r2SCAN with HSE06 band edges predicts that O vacancy in Ti3W(PO4)6 (R3) (site 9b at 0.02 0.82 0.05) (remark: further charges may be stable) has a transition level above valence band (+2/+1) of 2.68 eV and a transition level below conduction band (+2/+1) of 1.25 eV. r2SCAN+rVV10 with HSE06 band edges gives P_Al in orthorhombic Sr₃AlP₃ (Cmce, no. 64) (remark: further charges may be stable) a transition level above valence band (+2/0) of 0.94 eV, a transition level below conduction band (+2/0) of 0.86 eV, a transition level above valence band (0/-1) of 1.63 eV and a transition level below conduction band (0/-1) of 0.17 eV. DD-RSH-CAM predicts that As vacancy in AgGa2AsSe2 (I-4m2) (remark: further charges may be stable) has a transition level above valence band (+1/-1) of 0.84 eV and a transition level below conduction band (+1/-1) of 0.35 eV. hybrid DFT (HSE06) gives La_Ca in sarabauite CaSb₁₀O₁₀S₆ (remark: further charges may be stable; The perfect crystal gains by a distortion that a defect or a carrier set off in another calculation, so it is probably unstable at 0 K, and these numbers are for the undistorted form) a transition level above valence band (+1/0) of 2.44 eV and a transition level below conduction band (+1/0) of 0.07 eV. r2SCAN with HSE06 band edges gives Ce on Lu's site in Lu2O3 (Ia-3) (site 8a at 0 0 0) a transition level above valence band (+1/0) of 3.31 eV, a transition level below conduction band (+1/0) of 2.05 eV, a transition level above valence band (0/-1) of 5.31 eV and a transition level below conduction band (0/-1) of 0.04 eV. hybrid DFT (HSE06) gives the Hᵢ-Zn_Ga complex in ZB GaAs (remark: at or just beyond a band edge in HSE06) a transition level above valence band (0/-2) of 1.45 eV and a transition level below conduction band (0/-2) of -0.10 eV. DD-RSH-CAM gives Sb_Ge in chalcopyrite BeGeN₂ (remark: further charges may be stable) a transition level above valence band (+1/0) of 4.39 eV, a transition level below conduction band (+1/0) of 0.74 eV, a transition level above valence band (0/-1) of 4.54 eV and a transition level below conduction band (0/-1) of 0.60 eV. PBE0 predicts that the Hᵢ-Ca_Hf complex in monoclinic HfO₂ (remark: the host may rearrange around Ca_Hf–H_i(+1)) has a transition level above valence band (+1/-1) of 1.28 eV. hybrid DFT (HSE06) gives V_Na in monoclinic Na₅Hf₂F₁₃ (C2/m, no. 12) (on the 4i (0.16, 0, 0.43) site) (remark: further charges may be stable) a transition level above valence band (0/-1) of 1.14 eV and a transition level below conduction band (0/-1) of 7.88 eV. DD-RSH-CAM predicts that Hᵢ in sulvanite-type Cu₃TaS₄ has a transition level above valence band (+1/0) of 2.06 eV, a transition level below conduction band (+1/0) of 1.54 eV, a transition level above valence band (0/-1) of 2.09 eV and a transition level below conduction band (0/-1) of 1.51 eV. DD-RSH-CAM gives K on Ba's site in Ba2Ge (Pnma) (site 4c at 0.02 0.25 0.17) a transition level above valence band (0/-1) of 0.00 eV and a transition level below conduction band (0/-1) of 0.19 eV. hybrid DFT (HSE06) gives Al_Si in 3C-SiC (F4̄3m, no. 216) (remark: Al_Si(0) may not be converged) a transition level above valence band (0/-1) of 0.24 eV and a transition level below conduction band (0/-1) of 1.99 eV. In the lab, SiC (3C, F-43m) shows a defect level above the valence band of 250 meV (for Al, acceptor, approximate value) and a defect level above the valence band of 200 meV (for Al, acceptor, approximate value, Hall effect).